BeSiS$_{3}$ [#136] by DFT (r2SCAN) -> magnetic moment 0.00 μB per atom